When Ga_Al substitutional defect at the 180° DW on (10-10) in wz-AlN (zigzag inversion domain wall IDB*, defect charge 0, one defect in every 185 Å² of wall plane) is calculated with LDA on r2SCAN+rVV10 geometries (remark: not checked against measurements), the defect–domain-wall binding energy (positive = attractive) is 0.001 eV and the magnitude of ΔE between the domains on either side of the wall is 0.000 eV. When the aluminum–oxygen complex (Al_Zn–Oᵢ) in monoclinic InGaZnO₄ (space group P2/m, monoclinic) (Ga and Zn ordered in rows, charge -1, C1 symmetry, atom: the defect's O, with 1 Al, 1 Ga and 1 Zn as neighbours) is calculated with r2SCAN meta-GGA (remark: further local modes may be missing), the largest principal self-force constant with all other atoms frozen is 43.3 eV/Å², the on-site IFC (intermediate axis, other atoms fixed) is 12.4 eV/Å² and the on-site IFC (softest axis, other atoms fixed) is 4.24 eV/Å².